Simulation summary

When BeAl2O4 (Pnma) is measured, the formation enthalpy is -549.4 kcal/mol (298 K).
Q: What does r2SCAN give for BeAl2O4 (space group Fd-3m)?
A: The formation energy is -3.18 eV/atom.

Q: What does r2SCAN give for Zr5Ir3B (space group P63/mcm) (ISPIN = 1)?
A: The cell volume per atom is 17.7 Å^3/atom.

Task: estimate the r2SCAN result for ThRhP (space group P63/mmc).
Answer: cell volume per atom 19.7 Å^3/atom

Q: What does r²SCAN+D4 give for TeOBr2 (space group P21/m)?
A: The cell volume per atom is 26.0 Å^3/atom.

Task: estimate the PBEsol result for the Ge primary knock-on atom in SiC.
Answer: relaxation volume per defect pair 13.0 Å³

Task: estimate the PBE result for the (101) surface of VPt (space group P4/mmm).
Answer: work function Φ 4.97 eV

Task: estimate the PBE result for inverse perovskite Ce3InN.
Answer: cell volume per atom 24.0 Å^3/atom

Q: What does HSE06 with PBE spin-orbit shift and PBE potential alignment give for AlGaAs2/Ga3InAs4 (ε = +1%, cation-first stacking, Te–Zn pairs) (remark: positive if it keeps its carrier in the second material)?
A: The valence band offset (VBO) is -0.365 eV and the conduction band offset (CBO) is 1.11 eV.

Q: What does r2SCAN give for the (100) surface of ScPS (space group Pnma)?
A: The work function Φ is 5.68 eV.

Q: What does r2SCAN give for TbNi2GeP (space group I4mm)?
A: The density ρ is 8.47 g/cm^3, the E_compound − E_competing phases is -8 meV per atom and the electronic DOS g(EF) is 0.42 per eV per atom.

Q: What does r2SCAN give for LuNi4Sn (space group F-43m)?
A: The formation energy is -0.36 eV/atom.

Task: estimate the r²SCAN+rVV10 result for ZnInGaS4 (space group I-4).
Answer: cell volume per atom 22.3 Å^3/atom